First-principles data

When a C54 TiGe2(100) slab (slab thickness = 5.0 Å) is calculated with PBE+rVV10L, the D(E) averaged from about 0.2 eV below to about 0.2 eV above EF is 0.735 states/eV per atom.